Simulation summary

compound, space group, functional, computed smallest direct gap [eV]
GaLu3O6, R3, DFT (PBE), 3.630
Hf2 La1 Na1 O6, I4̄2m, DFT (PBE), 4.171
Al1 O6 Sc3, Cm, DFT (PBE), 3.845
Ca3 P2, P3̄m1, GW (G0W0 from PBE), 2.463